DFT results

Crystal  Space group  System  Functional  Remark  Result
La-doped anatase TiO2 with 1 La on the Ti sublattice and 1 H at interstitial sites per 8 f.u.  -  relaxed to zero stress, lowest-energy configuration sampled, SG P1, axes as in ideal anatase, a ≤ b  r²SCAN+rVV10  this method missed its lab check; the cell is polar, so this may be a frozen ferroelectric's response  soft-mode frequency along a 100 cm-1; soft-mode frequency along b 268 cm-1; soft-mode frequency along c 254 cm-1; soft-mode share of the ionic permittivity along a 0.40; soft-mode share of the ionic permittivity along b 0.31; soft-mode share of the ionic permittivity along c 0.21
clean ruthenium (0001) surface  -  HfCl4 adsorbed on a full inhibitor layer of trimethoxy(propyl)silane (bound by Si(nPr)(OMe)3 → SiC6H15O3* + ½ H2; 1.9 per nm²), 1.57 nm² supercell  r²SCAN+rVV10  not checked against measurements  molecular adsorption energy (negative if bound) -0.97 eV
titanium disilicide  Fddd  (001)-oriented surface, C54 structure, axes b < a < c, 17.0 Å slab, relaxed in the 1×1 cell, cut between atomic planes 2.13 Å apart, with Ti and Si outermost on both sides, for the Si atom 0.02 Å below the outermost atom  r²SCAN  -  outward displacement from the bulk site -0.03 Å; lateral displacement from the bulk site 0.10 Å; Bader charge -0.63 e; shortest Si-Si distance 2.464 Å
reduced-density amorphous InGaZnO4 (ρ = 4.75 g cm⁻³)  -  O atom (bonded to 1 In and 2 Ga; 2.92 Å from the defect) at interstitial H (charge -1; as H on metal; nearest metals Zn at 1.7 Å, In at 2.1 Å, Zn at 2.9 Å, In at 2.9 Å and Ga at 3.3 Å)  r²SCAN  not checked against measurements; a learned potential made the glass; usually not the lowest form at this charge; without the cell's charged background, about 0.2 eV higher per unit of positive charge; with the core hole its sign may differ  initial-state O 1s binding-energy shift (relative to its element's mean in the defect-free film) -0.03 eV; initial-state O 1s binding-energy shift (relative to the same atom without the defect) -0.09 eV